Simulation summary

Formula, Symmetry, System, Functional, Remark, Result
indium gallium zinc oxide (InGaZnO₄), P2/m, "Zr_{Ga} center, Ga and Zn ordered in rows, charge +1", r²SCAN, -, Bader charge of In (one atom 3.7 Å from the defect's centre) 1.95 e
amorphous In-Ga-Zn oxide (In:Ga:Zn = 1:2:1), -, "Ga atom (bonded to 5 O; 3.10 Å from the defect) at an O vacancy (charge 0; the missing O was bonded to 2 Ga and 1 Zn; nearest metals Zn at 1.6 Å, Ga at 1.6 Å, Ga at 1.6 Å, Ga at 3.1 Å and Ga at 3.3 Å)", HSE06 on r²SCAN geometries, such values missed their lab check; a learned potential made the glass, quadrupole coupling C_Q of ⁷¹Ga -11.4 MHz
gaseous WO2Br2, -, name: dibromodioxotungsten, B2GP-PLYP-D3(BJ)//ωB97X-D3(BJ), not checked against measurements, adiabatic ionization energy 11.45 eV; vertical electron affinity 1.48 eV; adiabatic electron affinity 2.08 eV; anion vertical detachment energy 2.58 eV
reaction MoCl4(g) + Si3H8(g) → MoSi2(s) + SiCl4(g) + 4 H2(g), -, -, rev-vdW-DF2, "this method missed its lab check, putting depositions too far uphill", electronic reaction energy -4.66 eV; reaction free energy with each gas at 1 bar (200 °C) -5.85 eV; reaction free energy with each gas at 1 bar (300 °C) -6.06 eV; reaction free energy with each gas at 1 bar (400 °C) -6.28 eV